[PBEsol] Mn2Pt6Ni [Fmmm, No. 69] (remark: not the ground state): lattice constant a = 3.863 Å, lattice parameter b = 11.25 Å, c = 11.59 Å, D_calc = 17.65 g cm⁻³, average distance from each atom to its closest neighbor = 2.603 Å, average distance from Mn to its 12 nearest neighbors = 2.670 Å
[r2SCAN] In8N5P3 [Pm, No. 6], gallium on the indium site (site 5 of 8), 1 out of 16: lattice constant a = 6.460 Å, lattice parameter b = 3.737 Å, c = 12.37 Å, average distance from the impurity site to the 3 nearest atoms = 2.091 Å, lattice volume change on a per-atom basis = -1.589 %